Simulation summary

When H$_\text{i}$-Ge$_\text{Al}$ in α-Al$_{2}$O$_{3}$ (charge -1, spin 1/2, about C3 symmetry, nucleus: Al with 6 O at 1.90 to 1.93 Å, 2.99 Å from the atom with the most spin) is calculated with DD-PBE0 on HSE06 geometries, the ²⁷Al C$_{Q}$ is 1.52 MHz and the atomic spin population (Voronoi partitioning) is -0.002 electrons.
When the point defect N$_\text{i}$ in w-AlN (charge +2, spin 1/2, about C1 symmetry, nucleus: Al with 4 N at 1.83 to 1.95 Å, 2.75 Å from the atom with the most spin) is calculated with r2SCAN on HSE06 geometries, the ²⁷Al C$_{Q}$ is 17.4 MHz and the atomic spin population (Voronoi partitioning) is 0.033 electrons.